First-principles data

With PBEsol+DMFT at 600 K, we obtain for Ba2O4Rh (#139) (double counting: following, kelvin: 600) a magnetic ions' share of the states at the poorer edge of the gap by DMFT, taken as 0 if there is no gap or a wide band sets it of 0.0 %.